DFT results

At the r2SCAN-D4//PBE0-D3(BJ) level, the gas-phase reaction Ru(acac)2(cod) → Ru(acac)(cod) + acac (acac: acetylacetonato, cod: 1,5-cyclooctadiene) (remark: not checked against measurements) shows a ΔH<sub>diss</sub>(298 K) of the bond of 289.3 kJ mol⁻¹.